Formula, Symmetry, Case, Method, Result
InI, -, "sheet, +1% uniaxial strain in its plane, at right angles to a shortest lattice vector, other dimensions held", DFT-HSE06, calculated band gap 2.78 eV
As2Ga3P, No. 156, -, DFT-PBEsol, elastic constant C13 34.95 GPa; elastic constant C33 152.9 GPa; elastic constant C44 41.10 GPa; Poisson's ratio (Hill average) 0.241; Vickers hardness (empirical estimate) 6.994 GPa; longitudinal speed of sound in a polycrystal 5.234 km/s